Simulation summary

tetragonal LuZrCdTl5 (space group P4/mmm) (compare: mixture) was studied in DFT-PBEsol, where its V0 (PBEsol) equals 23.54 Å³ per atom and its PBEsol formation enthalpy ΔHf at 0 K equals -0.130 eV atom⁻¹.